Computed values

compound	system	theory	remark	log₁₀ of the net reaction rate per surface site (s⁻¹) at 150 °C, side reactions ignored	log₁₀ of the net reaction rate per surface site (s⁻¹) at 250 °C, side reactions ignored	log₁₀ of the net reaction rate per surface site (s⁻¹) at 350 °C, side reactions ignored
amorphous Si3N4 with 4.3 NH2 and 4.3 NH per nm²	reaction Mo(CO)6 → MoC6O6(NH2)* (in which the surface's Si-N bond parts, with what it took from the surface in brackets) at a full inhibitor layer of 2,2,6,6-tetramethyl-3,5-heptanedione (enol) (bound by Hthd + NH2* → C11H19O2* + NH3; 1.7 per nm²), less one molecule per cell,, 1.16 nm² cell, gas at 10 Pa	transition-state theory on r2SCAN+rVV10	not checked against measurements; its edge-sharing tetrahedra may be unusually reactive; one patch of a glass that a learned potential made; the product can fall back, so it assumes a further step that takes 1 s; the reference layer relaxed to a lower form; the slab has a lower form; with estimated vibrations	-12.5	-10.2	-9.2